At the rVV10 level, a sheet of PbZnSeTe in P3m1 (1 layer) shows a harmonic mean of the directional hole effective masses of 0.171 mₑ. According to HSE06 hybrid DFT, gold gallium telluride (AuGaTe<sub>2</sub>) in I-42d, No. 122 (remark: doubtful: the gap is so narrow that the bands may be inverted) has a harmonic mean of the directional hole effective masses of 0.062 mₑ. According to DFT (PBEsol), ordered CdTe<sub>0.25</sub>S<sub>0.5</sub>Se<sub>0.25</sub> in Cm, No. 8 has a harmonic mean of the directional hole effective masses of 0.192 mₑ, a largest normal-mode wavenumber at the simulation cell's Brillouin-zone center of 265.1 cm⁻¹ and a ΔH<sub>mix</sub> relative to Cd<sub>4</sub>S<sub>3</sub>Se (Cm) and Cd<sub>4</sub>Te<sub>3</sub>Se (Cm) of 20.66 meV per atom. According to DFT-LDA, an atomically thin sheet of TeSe<sub>2</sub> in C2/m, No. 12 (2 layers) has a harmonic mean of the directional hole effective masses of 0.291 mₑ. According to r2SCAN meta-GGA, cesium tin lead bromide (Cs<sub>4</sub>SnPb<sub>3</sub>Br<sub>12</sub>) in I4/m, No. 87 has a harmonic mean of the directional hole effective masses of 0.205 mₑ and a ΔH<sub>mix</sub> relative to CsPbBr<sub>3</sub> (P4/mbm) and CsSnBr<sub>3</sub> (P4/mbm) of 1.126 meV per atom. At the r2SCAN meta-GGA level, an atomically thin sheet of HfSSe in C2/m, No. 12 (1 layer) shows a harmonic mean of the directional hole effective masses of 0.208 mₑ. At the HLE17 level, hafnium tin platinum selenide (HfSn<sub>2</sub>PtSe<sub>8</sub>) in Cm, No. 8 shows a harmonic mean of the directional hole effective masses of 0.514 mₑ. According to r2SCAN meta-GGA, ordered Ba<sub>0.5</sub>Sr<sub>2.5</sub>SnTe<sub>4</sub> in Amm2, No. 38 has a harmonic mean of the directional hole effective masses of 0.559 mₑ and a ΔH<sub>mix</sub> relative to Ba<sub>3</sub>SnTe<sub>4</sub> (Pmm2) and Sr<sub>3</sub>SnTe<sub>4</sub> (Pmm2) of 7.184 meV per atom.